DFT results

When Sr4N2BrCl [P2/m] is calculated with r2SCAN shifted to the HSE06 gap, the energy at which direct absorption first reaches 1 per micrometre is 2.94 eV, the calculated onset–gap separation (E_onset − E_gap) is 0.04 eV, the energy at which direct absorption first reaches 10 per micrometre is 3.65 eV, the α_dir(589 nm) is 0.00 per μm and the ideal solar cell efficiency η (thickness L = 0.5 μm, direct absorption) is 5.3 %.
When CdMnBr4 [R-3m] is calculated with r2SCAN+U+rVV10, the average spin moment per Mn atom including induced moments is 5 μB.
When Ba3Fe2WO9 [P-3m1] is calculated with r2SCAN+U, the mean atomic volume is 13.2 Å³ per atom.
We ran r2SCAN+rVV10 on CsLuS2 [P6_3/mmc] and found that its energy separation between the two highest valence bands is 0.00 eV.